Simulation summary

We ran r²SCAN ΔSCF on r²SCAN+rVV10 geometries on a surface Ir atom (bonded to 9 Ir, and to N of the adsorbate; 0.2 Å above the adsorbate-free surface's top heavy atom; one of 2 alike) beside intact adsorbed Hf(NMe2)4 on bare (111)-oriented iridium surface (adsorbed at an areal density of 0.98/nm²) (remark: its lab check passed, but had no case like this) and found that its E_B(Ir 4f7/2) (E_F = 0, calibrated to one experimental line) is 60.69 eV, its Ir 4f7/2 relative binding energy (substrate line set to zero) is -0.12 eV, its Ir 4f7/2 core-level shift excluding final-state screening, relative to the same line of the substrate is -0.22 eV and its Ir 4f7/2 final-state shift vs. the substrate line is 0.10 eV.